Simulation summary

formula & symmetry & system & theory & average DOS within approximately ±0.4 eV of the Fermi level [states/eV per atom] \\
\hline
Pd3Te8 & R-3, rhombohedral & +2.4% uniaxial strain along [0001] & rSCAN & 0.515 \\